First-principles data

| compound | system | functional | remark | result |
|---|---|---|---|---|
| dimer-reconstructed Si(100)-(2×1) surface with each dimer atom capped by one Cl | etch step (*Si)SiCl3 + Br(g) → *Si• + SiBrCl3(g) (Br• breaking the last Si-Si back bond; once the site has reacted with 2 Cl2), 1.18 nm² surface cell | transition-state theory on HSE06-D3(BJ)//r²SCAN+rVV10 with a ωB97M-V cluster correction | r2SCAN+rVV10 missed its lab check on barriers; a lower path may exist; includes the strain of a crowded layer; semilocal DFT tends to lower or remove radicals' barriers; without the halogen atom's spin-orbit coupling | log10 of the pseudo-first-order rate constant in s⁻¹ per free site, from the gas at 1 Torr and 25 °C -6.0; log10 of the pseudo-first-order rate constant in s⁻¹ per free site, from the gas at 1 Torr and 250 °C -1.6; log10 of the pseudo-first-order rate constant in s⁻¹ per free site, from the gas at 1 Torr and 600 °C 0.8 |
| Ge(110), with one H on each top Ge atom | etch step (*Ge)(*GeH)2GeF + HCl(g) → (*GeH)2GeClF + *GeH (HCl breaking the Ge-Ge back bond), 1.36 nm² cell | transition-state theory on rev-vdW-DF2//r²SCAN+rVV10 | r2SCAN+rVV10 missed its lab check on barriers | common logarithm of the rate in s⁻¹ per empty site for crossing the barrier from the gas at 1 Torr and 25 °C -19.4; common logarithm of the rate in s⁻¹ per empty site for crossing the barrier from the gas at 1 Torr and 250 °C -9.6; common logarithm of the rate in s⁻¹ per empty site for crossing the barrier from the gas at 1 Torr and 600 °C -4.3; log base 10 of the per-second reaction rate constant of the adsorbed species at 25 °C -14.7; log base 10 of the per-second reaction rate constant of the adsorbed species at 250 °C -3.1; log base 10 of the per-second reaction rate constant of the adsorbed species at 600 °C 3.1 |